| Formula | Space group | Functional | Separation of the two highest valence bands in the VBM spin channel [eV] | Energy spacing ΔE between the α- and β-spin valence-band tops [eV] |
|---|---|---|---|---|
| Tl₄CeY₃S₈ | R3̄m | r²SCAN+rVV10 | 1.00 | 0.97 |